Simulation summary

SiP2O7 [P63/m] by DFT (r2SCAN) -> formation energy -2.50 eV/atom
Hf$_2$Te$_3$ [R$\bar{3}$] by r2SCAN+rVV10 -> formation energy -0.91 eV/atom
Ca6SnO8 [Fm-3m] by r2SCANh -> formation energy -2.98 eV/atom
Mg$_4$TeSe$_3$ [R3m] by DFT (r2SCAN) -> formation energy -1.35 eV/atom
InGeTe$_3$ [R$\bar{3}$] by DFT (r2SCAN) -> formation energy -0.28 eV/atom
PbNi2V2O8 [I41cd] by r2SCAN+U -> formation energy -1.95 eV/atom
V$_2$AuC [P6$_3$/mmc] by DFT (r2SCAN) -> formation energy -0.44 eV/atom
BaAu$_2$Ge$_2$ [I4/mmm] by DFT (r2SCAN) -> formation energy -0.52 eV/atom
LaCoSbO [P4/nmm] by DFT (r2SCAN) -> formation energy -1.79 eV/atom
LiNiSnO4 [Imma] by r2SCAN+U -> formation energy -1.67 eV/atom
Hf$_2$AlB [P6$_3$/mmc] by DFT (r2SCAN) -> formation energy -0.41 eV/atom
SnSb$_3$ [R$\bar{3}$m] by DFT (r2SCAN) -> formation energy 0.01 eV/atom
Na$_2$AgAl$_3$(P$_2$S$_6$)$_3$ [C2] by r2SCAN+rVV10 -> formation energy -0.68 eV/atom
Pd$_7$Ag$_2$ [P$\bar{3}$1m] by r2SCAN+rVV10 -> formation energy -0.02 eV/atom
La$_4$Ge$_3$ [I$\bar{4}$3d] by DFT (r2SCAN) -> formation energy -0.98 eV/atom
Ba$_5$Nb$_5$O$_{17}$ [Immm] by DFT-PBEsol -> formation energy -2.99 eV/atom